Simulation summary

According to r2SCAN+U, CuFeV2O7 in C2 has an incompressibility of 113 GPa.

According to r2SCAN+U, Al2VF9 in P-3m1 has an elastic stiffness C11 of 213 GPa, an elastic stiffness C12 of 68.8 GPa, an elastic stiffness C13 of 100 GPa, an elastic stiffness C33 of 188 GPa, an elastic stiffness C44 of 102 GPa and an elastic stiffness C14 of -43.8 GPa.

At the r²SCAN level, Ti4Nb2C3P3 in C2/c (remark: metallic, and in good metals electrons carry most of the heat) shows a B/G ratio of 1.45, a longitudinal sound velocity of 8.60 km/s, a transverse wave speed cT of 5.16 km/s, a mean acoustic wave velocity of 5.71 km/s, a θD of 724 K and a lower limit of lattice thermal conductivity of 1.9 W m⁻¹ K⁻¹.

According to r2SCAN+U, MgFeRhO4 in P4122 has a net magnetic moment μ of 0.0 Bohr magnetons per atom. Experiment gives MgFeRhO4 (spinel, Fd-3m) a saturation moment per atom of 0.109 μB (polycrystal).

According to r²SCAN, Y2Co4InGe3 in P-4m2 has a net magnetic moment μ of 0.0 Bohr magnetons per atom.

According to r2SCAN+U, Ba2LaFe3O9 in P-3m1 has a conduction-band effective mass of 0.31 m_e.

According to r²SCAN, ScTi2Co2 in I4/mmm has an elastic stiffness C11 of 181 GPa, an elastic stiffness C12 of 121 GPa, an elastic stiffness C13 of 114 GPa, an elastic stiffness C33 of 188 GPa, an elastic stiffness C44 of 34.1 GPa and an elastic stiffness C66 of 74.5 GPa.

According to r²SCAN, V4AlSnC2 in P-6m2 has an interband ε2 at 3 eV of 14 and an interband ε2 at 5 eV of 14.

At the r2SCAN+rVV10 level, C16H18ClNO3 in P21 shows a Cl quadrupolar coupling magnitude of 68.7 MHz and a highest ν_NQR(Cl) of 34.4 MHz.

According to r²SCAN, Zr3Ta2C5 in R-3m has a CIE L* of 62, a CIE 1976 a* coordinate of -3, a CIELAB yellow-blue coordinate b* of -9 and a C* of 10.

According to r2SCAN+rVV10, Sr2Sn(OH)8 in P21/c has a Sn 5s PDOS per atom integrated over occupied states of 0.7, a VBM-referenced center of mass of the occupied Sn 5s partial DOS of -6.50 eV, a Sn 5p PDOS per atom integrated over occupied states of 1.0, a VBM-referenced center of mass of the occupied Sn 5p partial DOS of -3.97 eV, an O 2p PDOS per atom integrated over occupied states of 5.1 and a VBM-referenced center of mass of the occupied O 2p partial DOS of -2.04 eV.

At the r2SCAN+U level, Y2Co(SO4)2(TeO3)2 in P-1 shows a Bader volume averaged over Y sites of 12.3 Å³, a Bader volume averaged over Co sites of 8.8 Å³, a Bader volume averaged over Te sites of 19.2 Å³, a Bader volume averaged over S sites of 3.5 Å³ and a Bader volume averaged over O sites of 14.8 Å³.